DFT results

GeSb3 (R-3m)
functional: PET-MAD-S 1.6 (machine-learned potential)
lowest optical phonon at the zone centre (negative if imaginary): 44.17 cm⁻¹

orthorhombic Mn$_2$CoPt$_2$Ni$_3$ intermetallic (#38)
functional: PET-OMat-S (machine-learned potential)
lowest optical phonon at the zone centre (negative if imaginary): 98.45 cm⁻¹

ScTi2B6 (P6/mmm)
functional: SevenNet-l3i5 (machine-learned potential)
lowest optical phonon at the zone centre (negative if imaginary): 205.1 cm⁻¹

tetragonal Pd$_4$Cu$_5$ intermetallic (#139)
functional: MACE-MPA-0 (machine-learned potential)
lowest optical phonon at the zone centre (negative if imaginary): 93.53 cm⁻¹

rhombohedral Sr$_2$SeI$_2$ (#166)
functional: rVV10
lowest optical phonon at the zone centre (negative if imaginary): 46.63 cm⁻¹

tetragonal Cd$_5$Cu intermetallic (#123)
functional: DFT-PBEsol
lowest optical phonon at the zone centre (negative if imaginary): 26.23 cm⁻¹

tetragonal Mn$_4$Pd$_3$Ni intermetallic (#139)
functional: DFT-PBEsol
lowest optical phonon at the zone centre (negative if imaginary): 117.0 cm⁻¹

tetragonal yttrium tantalum oxide YTaO$_4$ (#115)
functional: DFT-PBEsol
lowest optical phonon at the zone centre (negative if imaginary): -163.2 cm⁻¹
mean electronic relative permittivity: 5.921
long-wavelength refractive index (mean over directions): 2.433
birefringence (extraordinary less ordinary index): -0.263

rhombohedral MgZnPbVO$_6$ (#146)
functional: PET-OMat-S (machine-learned potential)
lowest optical phonon at the zone centre (negative if imaginary): 65.22 cm⁻¹

monoclinic C$_8$H$_{20}$AsLiO$_4$ (#15), P = 12 GPa
functional: SevenNet-l3i5+D3(BJ) (machine-learned potential)
lowest optical phonon at the zone centre (negative if imaginary): 30.95 cm⁻¹

tetragonal TaNi$_2$Zn$_3$ intermetallic (#123)
functional: DFT-PBEsol
lowest optical phonon at the zone centre (negative if imaginary): 99.40 cm⁻¹

orthorhombic Hf$_2$SiGeO$_8$ (#65)
functional: DFT-PBEsol
lowest optical phonon at the zone centre (negative if imaginary): 59.24 cm⁻¹